Calculated properties

formula; symmetry; system; functional; density of states within about 0.4 eV of the Fermi level [states/eV per atom]
TaTi3Si4; Pmmm; neutral Si vacancy (site 1 of 2), 32-atom cell; DFT (PBEsol); 0.679